aluminum niobate (space group F-43m, no. 216) (pressure: 2 GPa) was studied in HSE06+BSE (remark: doubtful: the reference from which the result counts may be unsound), where its binding energy of the lowest zero-momentum exciton equals 2.875 eV.
Ca6AgAuAl4 (space group I4/mmm) (on the lattice of Ca6AgAuIn4) was studied in HSEsol, where its calculated E_g equals 0.0 eV.
Within PET-MAD-S 1.6 (machine-learned potential), NaMgP (space group P4/nmm, no. 129) is found to have a formation energy of -0.8 eV per atom.
Within SCAN+rVV10, MgY2ScAs (space group P4/mmm, no. 123) is found to have a volume of 30 Å³/atom.
Hf2GaBi3 (space group P-4m2) (-4.5% biaxial strain in the (001) plane) was studied in MS-B86bl, where its density of states within about 0.2 eV of the Fermi energy equals 0.376 states/eV per atom, its strain energy per atom equals 60.70 meV per atom and its average of the two in-plane principal stresses (tension taken as positive) equals -9.940 GPa.
Within rVV10, ordered Sn0.25Ge0.75Se0.5Te0.5 (space group R3m, no. 160) is found to have a calculated smallest direct gap of 0.619 eV.
HfMo4 (space group R-3m, no. 166) was studied in r2SCAN, where its theoretical density equals 11.32 g/cc, its average nearest-neighbour interatomic distance equals 2.720 Å, its unit cell dimension a equals 4.525 Å, its unit-cell parameter c equals 13.96 Å and its average distance from the Hf site to its 8 nearest neighbors equals 2.813 Å.
Within PBEsol, Ti3PtN (space group Pm-3m) is found to have a formation energy of -1.3 eV per atom.
Within PBEsol, ordered Cs0.5K0.5H (space group R3m, no. 160) (at the lattice parameters of RbKH2) (remark: without LO-TO splitting) is found to have an ω_max(Γ) of 794 1/cm.
MgMnCu4Si2S8 (space group Pm) was studied in AM05+U, where its total magnetic moment per atom equals 0.3 Bohr magnetons per atom.
Within optB86b-vdW, Cu3Pt (space group R-3m, no. 166) (at the lattice parameters of Cu3Ni) is found to have a density of states within about 0.2 eV of the Fermi energy of 0.371 states/eV per atom and a ⟨v_F⟩ of 7.552 10⁵ m/s.
Within optB86b-vdW, Mo2Al (space group Cmcm, no. 63) (remark: doubtful: it includes the strain energy of another functional's geometry) is found to have a formation energy of -0.1 eV per atom.